Compound	Case	Functional	Remark	C Bader charge (ground state) [e]	Final-state partial charge on C from Bader analysis, including the charge of the core hole [e]	Bader electron gain ΔN of the adsorbate in response to core ionization (overestimates the transferred charge)	Difference between the highest and lowest initial-state C 1s shifts of like atoms [eV]
(-111)-oriented monoclinic HfO2 after surface hydroxylation (2.3 × 10¹⁴ terminal and 2.3 × 10¹⁴ bridging OH groups/cm²)	C atom (in C6H14O3V; bonded to H, O and 2 C; one of 2 alike) of the adsorbed product of the step O-H* + VO(OiPr)3 → O-VO(OiPr)2* + iPrOH, adsorbate coverage of 0.76 per nm²	r²SCAN on r²SCAN+rVV10 geometries	the product may have lower forms	0.46	-0.60	0.19	0.19